Computed values

clean Cu(111), reaction SiMe2Cl2 → C2H5Cl2Si* + H* (by C-H scission; SiMe2Cl2 = dichlorodimethylsilane), 0.88 nm² cell by RPBE//r2SCAN+rVV10 (remark: not checked against measurements) -> ΔE_rxn (separated reactants → adsorbed products, surface annealed) 1.54 eV
clean Ru(0001), reaction C8H10N* + H2 → PhNMe2 + H* at a full inhibitor layer of N,N-dimethylaniline (bound by PhNMe2 → C8H10N* + ½ H2; 1.9 per nm²), 1.57 nm² cell by optB88-vdW//r2SCAN+rVV10 (remark: r2SCAN+rVV10 missed its lab check on layers' densities and losses) -> adsorbed-product state energy with respect to the isolated reactants -0.64 eV, E(separated products) − E(separated reactants) 1.28 eV, gaseous product desorption energy 1.93 eV
TiN(111), with a full layer of O in the places of the next N, and H on one O in three, reaction O-H* + Ru(C6H6)(chd) → O-Ru(C6H6)(chd·H)* (Ru(C6H6)(chd) = (benzene)(1,3-cyclohexadiene)ruthenium), 0.93 nm² cell by rev-vdW-DF2//r2SCAN+rVV10 (remark: not checked against measurements) -> ΔE_rxn (separated reactants → adsorbed products, surface annealed) -0.30 eV
aminated m-HfO2(001) (3.8 μ-NH2 and 3.8 μ-OH per nm²), reaction N-H* + MoCl5 → N-MoCl4* + HCl, 1.06 nm² cell by HSE06-D3(BJ)//r2SCAN+rVV10 (remark: not checked against measurements; other bonds change too; the slab has a lower form) -> adsorbed-product state energy with respect to the isolated reactants -2.95 eV, E(separated products) − E(separated reactants) -2.35 eV, gaseous product desorption energy 0.59 eV
Si(100)-(2×1), with one H on each dimer atom, carrying the product of Ru(chd)(CO)3 → Ru(chd)(CO)2* + CO, reaction RuH(chd)(CO)2* + H2 → RuH2(CO)2(chd·H)*, 1.18 nm² cell by ωB97M-V//r2SCAN+rVV10 (remark: not checked against measurements; other bonds change too) -> adsorbed-product state energy with respect to the isolated reactants 0.40 eV
native-oxide model for ruthenium consisting of a disordered RuO2 layer on Ru(0001) with 3.8 OH per square nanometre, reaction O-H* + HfCp2Cl2 → O-Hf(C5H5)2Cl* + HCl (HfCp2Cl2 = dichlorobis(cyclopentadienyl)hafnium), 1.57 nm² cell by r2SCAN+rVV10 (remark: not checked against measurements; one patch of a glass that a learned potential made) -> adsorbed-product state energy with respect to the isolated reactants -1.03 eV, E(separated products) − E(separated reactants) -0.49 eV, gaseous product desorption energy 0.54 eV
clean W(110), reaction MoOCl4 → MoOCl3* + Cl* at a full inhibitor layer of butanethiol (bound by BuSH → C4H9S* + ½ H2; 6.1 per nm²), less one molecule per cell,, 1.48 nm² cell by rev-vdW-DF2//r2SCAN+rVV10 (remark: not checked against measurements; other bonds change too; the inhibitors move aside, over an unknown barrier; the reference layer relaxed to a lower form) -> adsorbed-product state energy with respect to the isolated reactants -3.90 eV
a-MoO3 with 4.1 OH/nm² (Mo native oxide model), reaction O-[C4H12NSi]* + HfCl4 → O-HfCl3* + [C4H12NSi]Cl at a full inhibitor layer of bis(dimethylamino)dimethylsilane (bound by SiMe2(NMe2)2 + H* → SiC4H12N* + C2H7N; 2.0 per nm²), 1.46 nm² cell by HSE06-D3(BJ)//r2SCAN+rVV10 (remark: not checked against measurements; one patch of a glass that a learned potential made) -> adsorbed-product state energy with respect to the isolated reactants -0.58 eV, E(separated products) − E(separated reactants) 0.45 eV
clean Mo(110), reaction MoO2Cl2 → MoO2Cl* + Cl* at a full inhibitor layer of phenylphosphonic acid (bound by PhPO3H2 → PC6H6O3* + ½ H2; 2.0 per nm²), less one molecule per cell,, 1.54 nm² cell by rev-vdW-DF2//r2SCAN+rVV10 (remark: not checked against measurements) -> adsorbed-product state energy with respect to the isolated reactants -4.76 eV
w-CoO(0001) with a bridging OH density of 5.7 × 10¹⁴ cm⁻² (Co native oxide model), reaction Ru(tmm)(CO)3 → C7H5O3Ru* + H* (by C-H scission, and then H2O leaves to the gas; Ru(tmm)(CO)3 = tricarbonyl(trimethylenemethane)ruthenium) at a full inhibitor layer of butanethiol (bound by BuSH + OH* → C4H9S* + H2O; 5.7 per nm²), less one molecule per cell,, 1.40 nm² cell by r2SCAN+rVV10 (remark: not checked against measurements) -> adsorbed-product state energy with respect to the isolated reactants 1.83 eV, E(separated products) − E(separated reactants) 2.19 eV
W native oxide, modeled as a-WO3 with 4.1 OH/nm², reaction O-H* + Ru(EtCp)(dmpd) → O-Ru(EtCp)* + Hdmpd (Ru(EtCp)(dmpd) = (2,4-dimethylpentadienyl)(ethylcyclopentadienyl)ruthenium), 1.46 nm² cell by r2SCAN+rVV10 (remark: not checked against measurements; one patch of a glass that a learned potential made) -> adsorbed-product state energy with respect to the isolated reactants -1.26 eV, E(separated products) − E(separated reactants) 0.19 eV, gaseous product desorption energy 1.45 eV
Si0.5Ge0.5(100), with OH on each dimer's Si and H on its Ge, on alternate sides of the row, reaction O-H* + MoO2Cl2 → O-MoO2Cl* + HCl, 1.22 nm² cell by r2SCAN+rVV10 (remark: not checked against measurements; one random arrangement of the alloy) -> adsorbed-product state energy with respect to the isolated reactants -0.51 eV, E(separated products) − E(separated reactants) -0.38 eV, gaseous product desorption energy 0.13 eV
distorted cubic TaN(100), bare, reaction MoO2Cl2 → MoO2Cl* + Cl* at a full inhibitor layer of bis(dimethylamino)dimethylsilane (bound by SiMe2(NMe2)2 → SiC4H12N* + C2H6N*; 1.3 per nm²), 1.54 nm² cell by r2SCAN+rVV10 (remark: not checked against measurements; its electronic state is in doubt; the ideal slab's distortion is peculiar to this cell) -> adsorbed-product state energy with respect to the isolated reactants -6.61 eV
amorphous SiO2 with 4.1 OH per nm², reaction [C7H5O2]* + HfCl4 → Cl* + [C7H5O2]HfCl3 at a full inhibitor layer of benzoic acid (bound by PhCOOH + OH* → C7H5O2* + H2O; 3.4 per nm²), less one molecule per cell,, 1.45 nm² cell by ωB97M-V//r2SCAN+rVV10 (remark: not checked against measurements; one patch of a glass that a learned potential made; the slab has a lower form) -> E(separated products) − E(separated reactants) 0.57 eV
hexagonal-phase La2O3(0001) hydroxylated to 10.0 OH groups/nm², reaction MoCl5 → MoCl4* + Cl* at a full inhibitor layer of butanethiol (bound by BuSH + OH* → C4H9S* + H2O; 5.8 per nm²), less one molecule per cell,, 1.20 nm² cell by r2SCAN+rVV10 (remark: not checked against measurements; other bonds change too; the inhibitors move aside, over an unknown barrier; the slab has a lower form; the surface has many forms, and lower ones may exist) -> adsorbed-product state energy with respect to the isolated reactants -0.39 eV
OH- and NH-terminated β-Si3N4(0001) (6.0 OH/nm², 6.0 NH/nm²), reaction O-H* + Ru(C6H6)(chd) → O-Ru(C6H6)(chd·H)* (Ru(C6H6)(chd) = (benzene)(1,3-cyclohexadiene)ruthenium), 1.50 nm² cell by optB88-vdW//r2SCAN+rVV10 (remark: not checked against measurements; the slab has a lower form) -> adsorbed-product state energy with respect to the isolated reactants -0.35 eV
Cu2O(100) model of the Cu native oxide, with 5.6 bridging OH sites per nm², reaction HfCl4 → HfCl3* + Cl* at a full inhibitor layer of bis(dimethylamino)dimethylsilane (bound by SiMe2(NMe2)2 + H* → SiC4H12N* + C2H7N; 1.4 per nm²), less one molecule per cell,, 1.43 nm² cell by HSE06-D3(BJ)//r2SCAN+rVV10 (remark: not checked against measurements; in the adsorbed product the ligand only bridges to the surface) -> adsorbed-product state energy with respect to the isolated reactants -1.80 eV
AlN(0001) terminated by 75% Al-NH2 and 25% Al-NH3, following the surface step N-H(s) + MoOCl4 → N-MoOCl3(s) + HCl, reaction MoOCl3* + H2 → MoHOCl2* + HCl, 1.00 nm² cell by optB88-vdW//r2SCAN+rVV10 (remark: not checked against measurements; the polar slab has an unscreened field; the precursor's own reaction is doubtful) -> adsorbed-product state energy with respect to the isolated reactants 0.47 eV, E(separated products) − E(separated reactants) 0.93 eV, gaseous product desorption energy 0.47 eV
amorphous Al2O3 with 7.2 OH per nm², reaction O-H* + MoO2Cl2 → O-MoO2Cl* + HCl at a full inhibitor layer of butylsilane (bound by SiH3(nBu) + H* → SiC4H11* + H2; 2.7 per nm²), less one molecule per cell,, 1.11 nm² cell by rev-vdW-DF2//r2SCAN+rVV10 (remark: not checked against measurements; one patch of a glass that a learned potential made; the slab has a lower form) -> adsorbed-product state energy with respect to the isolated reactants -0.39 eV
clean CoSi2(111) terminated by a Si-Co-Si trilayer, reaction MoCl5 → MoCl4* + Cl* at a full inhibitor layer of butanethiol (bound by BuSH → C4H9S* + H*; 3.6 per nm²), 1.10 nm² cell by rev-vdW-DF2//r2SCAN+rVV10 (remark: not checked against measurements; a product has no bond to the surface, and might desorb) -> adsorbed-product state energy with respect to the isolated reactants -1.31 eV
clean Pt(111), reaction HfCp(NMe2)3 → Hf(NMe2)3* + C5H5* (HfCp(NMe2)3 = (cyclopentadienyl)tris(dimethylamido)hafnium), 1.07 nm² cell by optB88-vdW//r2SCAN+rVV10 (remark: not checked against measurements; its electronic state is in doubt) -> ΔE_rxn (separated reactants → adsorbed products, surface annealed) -3.47 eV